Calculated properties

Crystal  Case  Theory  Remark  Bond length Cl-Ti (to the surface) [Å]  Height above the adsorbate-free surface's top heavy atom [Å]
bare (001) surface of C54-TiSi2  Cl atom (bonded to Ti of the surface; one of 3 alike) of reacted InCl3 (split into In (on Si) and 3 × Cl (on Ti)), 0.64 nm⁻² coverage  r²SCAN+rVV10  the thin slab distorts; the surface is metastable, as it has a lower form; other products may be lower  2.33  2.4